Computed values

r2SCAN+rVV10 gives a CuAu(101) coating on Pd2Si(0001) a work of separation of 2.54 J/m², a work of adhesion (at most twice the metal's surface energy) of 2.54 J/m², a contact angle of 37 degrees and a spacing of 1.91 Å.